DFT results

With r²SCAN+rVV10, we obtain for amorphous Si0.8Al0.2O0.27N1.09 (remark: a learned potential made the glass) a minimum thermal conductivity at 300 K (Cahill-Pohl model) of 1.5 W m⁻¹ K⁻¹, a Cahill-Pohl minimum thermal conductivity at high temperature of 2.2 W m⁻¹ K⁻¹, a speed of sound (longitudinal) of 9.31 km/s and a vT of 5.34 km/s.

With r²SCAN+rVV10, we obtain for amorphous Se62As17Ge11Si10 (remark: a learned potential made the glass; its conductivities tend to be high) a minimum thermal conductivity at 300 K (Cahill-Pohl model) of 0.25 W m⁻¹ K⁻¹, a Cahill-Pohl minimum thermal conductivity at high temperature of 0.25 W m⁻¹ K⁻¹, a speed of sound (longitudinal) of 2.13 km/s and a vT of 1.14 km/s.

With r²SCAN+rVV10, we obtain for amorphous In2O3-SnO2-WO3 (29 mol% In2O3 and 19.4 mol% WO3, balance SnO2) (remark: a learned potential made the glass) a minimum thermal conductivity at 300 K (Cahill-Pohl model) of 0.85 W m⁻¹ K⁻¹, a Cahill-Pohl minimum thermal conductivity at high temperature of 0.93 W m⁻¹ K⁻¹, a speed of sound (longitudinal) of 4.62 km/s and a vT of 2.35 km/s.

With r²SCAN+rVV10, we obtain for amorphous Ge48Te34Se18 (remark: a learned potential made the glass; its conductivities tend to be high) a minimum thermal conductivity at 300 K (Cahill-Pohl model) of 0.31 W m⁻¹ K⁻¹, a Cahill-Pohl minimum thermal conductivity at high temperature of 0.32 W m⁻¹ K⁻¹, a speed of sound (longitudinal) of 2.61 km/s and a vT of 1.43 km/s.

Calculations on amorphous Zr54La27Ti19 oxide with r²SCAN+rVV10 (remark: a learned potential made the glass) yield a minimum thermal conductivity at 300 K (Cahill-Pohl model) of 0.95 W m⁻¹ K⁻¹, a Cahill-Pohl minimum thermal conductivity at high temperature of 1.1 W m⁻¹ K⁻¹, a speed of sound (longitudinal) of 5.44 km/s and a vT of 2.77 km/s.

Calculations on amorphous Al2O3-SiO2-P2O5 (41.9 mol% Al2O3 and 5.1 mol% P2O5, balance SiO2) with r²SCAN+rVV10 (remark: a learned potential made the glass) yield a minimum thermal conductivity at 300 K (Cahill-Pohl model) of 1.2 W m⁻¹ K⁻¹, a Cahill-Pohl minimum thermal conductivity at high temperature of 1.4 W m⁻¹ K⁻¹, a speed of sound (longitudinal) of 6.49 km/s and a vT of 3.76 km/s.

With r²SCAN+rVV10, we obtain for amorphous Hf95La5 oxide (remark: a learned potential made the glass) a minimum thermal conductivity at 300 K (Cahill-Pohl model) of 0.88 W m⁻¹ K⁻¹, a Cahill-Pohl minimum thermal conductivity at high temperature of 0.97 W m⁻¹ K⁻¹, a speed of sound (longitudinal) of 4.57 km/s and a vT of 2.41 km/s.

With r²SCAN+rVV10, we obtain for amorphous Si54Al46 oxide (remark: a learned potential made the glass) a minimum thermal conductivity at 300 K (Cahill-Pohl model) of 1.1 W m⁻¹ K⁻¹, a Cahill-Pohl minimum thermal conductivity at high temperature of 1.4 W m⁻¹ K⁻¹, a speed of sound (longitudinal) of 6.23 km/s and a vT of 3.60 km/s.